DFT results

| formula | case | method | remark | result |
|---|---|---|---|---|
| amorphous SiO2 with 4.1 Si-CH3 groups/nm² | O atom (in C3H6O; bonded to C, and to Si of the surface) of reacted acetone (turned into C4H9O (with CH3 from the slab, on Si)), coverage = 0.69/nm2 | PBEsol ΔSCF on r2SCAN+rVV10 geometries | its lab check passed, but had no case like this; one small patch, and a learned potential made the glass; other products may be lower | O 1s core-level binding energy (CLBE, from the surface's pre-adsorption vacuum level, aligned to one measured peak) 537.05 eV; ΔEB(O 1s) relative to the substrate line -0.26 eV |
| amorphous Al2O3 surface with OH at an areal density of 7.2 nm⁻² | surface O atom (bonded to 2 H and Al; donating an H bond to I; 0.1 Å below the adsorbate-free surface's top heavy atom) beside reacted HI (split into I (with no bond to the surface) and H (on O)), coverage = 0.90/nm2 | r2SCAN ΔSCF on r2SCAN+rVV10 geometries | its lab check passed, but had no case like this; one small patch, and a learned potential made the glass; the surface is metastable, as it has a lower form; other products may be lower | O 1s core-level binding energy (CLBE, from the surface's pre-adsorption vacuum level, aligned to one measured peak) 539.43 eV; ΔEB(O 1s) relative to the substrate line 3.39 eV; O 1s initial-state shift vs. the substrate line 2.33 eV; ΔBE_final(O 1s) vs. substrate peak 1.06 eV |
| monoclinic HfO2(-111) hydroxylated to 2.3 bridged and 2.3 terminal OH groups/nm² | surface O atom (bonded to 3 Hf, and to Ti of the adsorbate; 1.2 Å below the adsorbate-free surface's top heavy atom) beside the adsorbed product of the step O-H* + TiCl4 → O-TiCl3* + HCl, coverage = 0.76/nm2 | PBEsol ΔSCF on r2SCAN+rVV10 geometries | its lab check passed, but had no case like this; the product may have lower forms | O 1s core-level binding energy (CLBE, from the surface's pre-adsorption vacuum level, aligned to one measured peak) 535.42 eV; ΔEB(O 1s) relative to the substrate line 0.07 eV |
| Ru(0001)-(2×2) with 0.25 ML of O in hcp sites | O atom (bonded to C, and to Ru of the surface) of intact adsorbed COS, coverage = 0.99/nm2 | PBEsol ΔSCF on r2SCAN+rVV10 geometries | its lab check passed, but had no case like this; partly dissociated, with a bond stretched by over 18%; at best metastable, as a reacted form is lower | O 1s binding energy (referenced to the Fermi level, calibrated to one measured line) 530.69 eV |
| amorphous InGaZnO4 surface with OH at an areal density of 6.9 nm⁻² | O atom (in ClMoO2; bonded to Mo; accepting an H bond from O; one of 2 alike) of the adsorbed product of the step O-H* + MoO2Cl2 → O-MoO2Cl* + HCl, coverage = 0.86/nm2 | HSE06 ΔSCF on r2SCAN+rVV10 geometries | its lab check passed, but had no case like this; one small patch, and a learned potential made the glass; the surface is metastable, as it has a lower form; the product may have lower forms; less sure, as electrons probably drifted into a level that the hole pulls down | O 1s core-level binding energy (CLBE, from the surface's pre-adsorption vacuum level, aligned to one measured peak) 536.05 eV; ΔEB(O 1s) relative to the substrate line 1.51 eV |
| hydroxylated wz-ZnO(0001) (5.6 μ-OH nm⁻²) | O atom (bonded to C, and to Zn of the surface) of intact adsorbed acetic acid, coverage = 0.92/nm2 | HSE06 ΔSCF on r2SCAN+rVV10 geometries | the slab has an unscreened polarization field; the slab's own field lowers the top's lines by roughly 0.2 eV against the substrate's; at best metastable, as a reacted form is lower; a bond of the surface opens | O 1s core-level binding energy (CLBE, from the surface's pre-adsorption vacuum level, aligned to one measured peak) 533.67 eV; ΔEB(O 1s) relative to the substrate line 0.56 eV |
| bare CoSi2(111), ending in a Si-Co-Si trilayer | O atom (bonded to H and C) of intact adsorbed HCOOH, coverage 0.91 per nm² | PBEsol ΔSCF on r2SCAN+rVV10 geometries | its lab check passed, but had no case like this; at best metastable, as a reacted form is lower | O 1s binding energy (referenced to the Fermi level, calibrated to one measured line) 533.33 eV |
| Mo(110) slab with a p(2×1) array of O adatoms in threefold-coordinated hollows (½ monolayer) | surface O atom (bonded to 3 Mo, and to Mo of the adsorbate; 0.1 Å above the adsorbate-free surface's top heavy atom) beside intact adsorbed MoO2Cl2, coverage = 0.89/nm2 | r2SCAN ΔSCF on r2SCAN+rVV10 geometries | its lab check passed, but had no case like this; partly dissociated, with a bond stretched by over 18% | O 1s binding energy (referenced to the Fermi level, calibrated to one measured line) 530.79 eV |